{"compound": "Cr2SiO4", "space_group": "Fddd", "system": "temperature: 600", "method": "Boltzmann equation in PET-OMat, on a structure that the potential relaxed and DFT didn't", "remark": "without scattering by spins", "mean lattice thermal conductivity at 600 K by the Boltzmann equation in a learned potential [W/(m K)]": 2.74, "lattice thermal conductivity in its best direction at 600 K by the Boltzmann equation in a learned potential [W/(m K)]": 4.17, "lattice thermal conductivity in its worst direction at 600 K by the Boltzmann equation in a learned potential [W/(m K)]": 1.43, "ratio of the best direction's lattice thermal conductivity to the worst's at 600 K by the Boltzmann equation in a learned potential": 2.91, "mean lattice thermal conductivity with one isotope of each element at 600 K by the Boltzmann equation in a learned potential [W/(m K)]": 2.75, "lattice thermal conductivity along a at 600 K by the Boltzmann equation in a learned potential [W/(m K)]": 2.63}